First-principles data

Crystal & Symmetry & System & Functional & Remark & Result \\
\hline
ordered K0.6Na0.4Br & #139 & at the lattice parameters of K3In2Br5 & DFT (r2SCAN) & - & me* 0.40 mₑ \\
RbCd2Zn2As3 & #115 & - & hybrid DFT (HSE06) & doubtful: it includes the strain energy of another functional's geometry & formation energy -0.3 eV/atom \\
ErNiO2 & R-3m & - & MACE-MPA-0 (machine-learned potential) & not the ground state & wavenumber of the lowest-lying optical phonon at the Brillouin zone centre (negative if imaginary) 91.27 cm^-1 \\
ordered Si0.5Ge0.5O2 & #82 & - & hybrid DFT (HSE06) & - & volume 16 Å³ per atom \\